Sc(IO₃)₃ in R3̄, #148 by r2SCAN+rVV10 -> mean Sc Bader volume 8.4 Å3, mean I Bader volume 16.2 Å3, mean O Bader volume 14.6 Å3
ScHfN (scandium hafnium nitride) in P3m1, #156 by r2SCAN -> mean Sc Bader volume 11.9 Å3, mean Hf Bader volume 22.1 Å3, mean N Bader volume 13.2 Å3
Tl₃Mo₁₀O₃₀ (thallium molybdenum oxide) in C2/m, #12 by r2SCAN+U -> mean Tl Bader volume 29.6 Å3, mean Mo Bader volume 9.3 Å3, mean O Bader volume 14.5 Å3
La₄Bi₂N₂Se in C2/m, #12 by r2SCAN+rVV10 -> mean La Bader volume 24.3 Å3, mean Bi Bader volume 50.3 Å3, mean N Bader volume 17.2 Å3, mean Se Bader volume 33.6 Å3